* rhombohedral SnTe, temperature: 300, bands: hse06, carriers: holes, doping: 19: r²SCAN's bands fitted to HSE06's (with spin-orbit coupling) band gap of the bands used, in HSE06 with spin-orbit coupling 0.39 eV
* NaMgBi (P4/nmm), temperature: 900, bands: hse06, carriers: holes, doping: 19: r²SCAN's bands fitted to HSE06's (with spin-orbit coupling) band gap of the bands used, in HSE06 with spin-orbit coupling 0.15 eV
* KLaSn3Te5 (R3m), temperature: 600, bands: hse06, carriers: electrons, doping: 19: r²SCAN's bands fitted to HSE06's (with spin-orbit coupling) band gap of the bands used, in HSE06 with spin-orbit coupling 0.53 eV
* LaIr4Sn3Sb9 (R3), temperature: 300, bands: hse06, carriers: electrons, doping: 19: r²SCAN's bands fitted to HSE06's (with spin-orbit coupling) band gap of the bands used, in HSE06 with spin-orbit coupling 0.51 eV
* ZnSnAsP (I2_12_12_1): r²SCAN's bands fitted to HSE06's (with spin-orbit coupling) band gap of the bands used, in HSE06 with spin-orbit coupling 1.13 eV
* sulvanite-type Cu3VTe4, temperature: 600, bands: hse06, carriers: holes, doping: 19: r²SCAN's bands fitted to HSE06's (with spin-orbit coupling) band gap of the bands used, in HSE06 with spin-orbit coupling 1.05 eV
* Ag2InAlO4 (P-3m1): r²SCAN's bands fitted to HSE06's (with spin-orbit coupling) band gap of the bands used, in HSE06 with spin-orbit coupling 2.03 eV
* Ba2ZnTeO6 (Fm-3m), temperature: 300, bands: hse06, carriers: electrons, doping: 19: r²SCAN's bands fitted to HSE06's (with spin-orbit coupling) band gap of the bands used, in HSE06 with spin-orbit coupling 2.75 eV
* (Se4S2)(Se6)2 (P-1): r²SCAN's bands fitted to HSE06's (with spin-orbit coupling) band gap of the bands used, in HSE06 with spin-orbit coupling 2.25 eV
* TlCuZrSe3 (Cmcm), temperature: 900, bands: hse06, carriers: holes, doping: 19: r²SCAN's bands fitted to HSE06's (with spin-orbit coupling) band gap of the bands used, in HSE06 with spin-orbit coupling 0.99 eV
* HgW2Se4 (P-3m1), temperature: 600, bands: hse06, carriers: electrons, doping: 19: r²SCAN's bands fitted to HSE06's (with spin-orbit coupling) band gap of the bands used, in HSE06 with spin-orbit coupling 0.84 eV
* IrGaSi (Aea2), temperature: 900, bands: hse06, carriers: electrons, doping: 19: r²SCAN's bands fitted to HSE06's (with spin-orbit coupling) band gap of the bands used, in HSE06 with spin-orbit coupling 0.77 eV
* Ba3Bi4 (P2_13), temperature: 300, bands: hse06, carriers: holes, doping: 19: r²SCAN's bands fitted to HSE06's (with spin-orbit coupling) band gap of the bands used, in HSE06 with spin-orbit coupling 0.24 eV
* Mo3Te2Se4 (C2/c), temperature: 900, bands: hse06, carriers: electrons, doping: 19: r²SCAN's bands fitted to HSE06's (with spin-orbit coupling) band gap of the bands used, in HSE06 with spin-orbit coupling 1.30 eV
* CsScSe2 (R-3m), temperature: 300, bands: hse06, carriers: electrons, doping: 19: r²SCAN's bands fitted to HSE06's (with spin-orbit coupling) band gap of the bands used, in HSE06 with spin-orbit coupling 2.01 eV
* perovskite BaZrS3 (Pnma): r²SCAN's bands fitted to HSE06's (with spin-orbit coupling) band gap of the bands used, in HSE06 with spin-orbit coupling 1.75 eV
* Hg2W3MoSe8 (P-3m1), temperature: 600, bands: hse06, carriers: electrons, doping: 19: r²SCAN's bands fitted to HSE06's (with spin-orbit coupling) band gap of the bands used, in HSE06 with spin-orbit coupling 0.83 eV
* antiperovskite Sr3BiN, temperature: 900, bands: hse06, carriers: holes, doping: 19: r²SCAN's bands fitted to HSE06's (with spin-orbit coupling) band gap of the bands used, in HSE06 with spin-orbit coupling 0.59 eV
* AuAlSi2As4 (I-4), temperature: 600, bands: hse06, carriers: electrons, doping: 19: r²SCAN's bands fitted to HSE06's (with spin-orbit coupling) band gap of the bands used, in HSE06 with spin-orbit coupling 1.14 eV
* AuInSiTe4 (I-4), temperature: 900, bands: hse06, carriers: electrons, doping: 19: r²SCAN's bands fitted to HSE06's (with spin-orbit coupling) band gap of the bands used, in HSE06 with spin-orbit coupling 1.31 eV
* CdP (Pbca), temperature: 900, bands: hse06, carriers: electrons, doping: 19: r²SCAN's bands fitted to HSE06's (with spin-orbit coupling) band gap of the bands used, in HSE06 with spin-orbit coupling 1.14 eV
* CeOBr2 (P6_3/mmc): r²SCAN's bands fitted to HSE06's (with spin-orbit coupling) band gap of the bands used, in HSE06 with spin-orbit coupling 1.76 eV
* ZB GaAs: r²SCAN's bands fitted to HSE06's (with spin-orbit coupling) band gap of the bands used, in HSE06 with spin-orbit coupling 1.26 eV
* MgTe9 (C2), temperature: 600, bands: hse06, carriers: holes, doping: 19: r²SCAN's bands fitted to HSE06's (with spin-orbit coupling) band gap of the bands used, in HSE06 with spin-orbit coupling 0.74 eV
* BiScTe3 (Pnma), temperature: 600, bands: hse06, carriers: holes, doping: 19: r²SCAN's bands fitted to HSE06's (with spin-orbit coupling) band gap of the bands used, in HSE06 with spin-orbit coupling 0.67 eV
* Se2S (C2), temperature: 600, bands: hse06, carriers: holes, doping: 19: r²SCAN's bands fitted to HSE06's (with spin-orbit coupling) band gap of the bands used, in HSE06 with spin-orbit coupling 2.32 eV
* CaSb2Te4 (R-3m), temperature: 600, bands: hse06, carriers: holes, doping: 19: r²SCAN's bands fitted to HSE06's (with spin-orbit coupling) band gap of the bands used, in HSE06 with spin-orbit coupling 0.54 eV
* ZrAuAl (F-43m), temperature: 900, bands: hse06, carriers: holes, doping: 19: r²SCAN's bands fitted to HSE06's (with spin-orbit coupling) band gap of the bands used, in HSE06 with spin-orbit coupling 0.75 eV
* KNaGa2Sb8 (Pmn2_1), temperature: 600, bands: hse06, carriers: electrons, doping: 19: r²SCAN's bands fitted to HSE06's (with spin-orbit coupling) band gap of the bands used, in HSE06 with spin-orbit coupling 0.69 eV
* SrO2 (Cmce), temperature: 600, bands: hse06, carriers: electrons, doping: 21: r²SCAN's bands fitted to HSE06's (with spin-orbit coupling) band gap of the bands used, in HSE06 with spin-orbit coupling 5.36 eV
* MgHg3As16 (P1), temperature: 600, bands: hse06, carriers: holes, doping: 19: r²SCAN's bands fitted to HSE06's (with spin-orbit coupling) band gap of the bands used, in HSE06 with spin-orbit coupling 0.97 eV
* Be2SnGeP4 (I-4): r²SCAN's bands fitted to HSE06's (with spin-orbit coupling) band gap of the bands used, in HSE06 with spin-orbit coupling 1.58 eV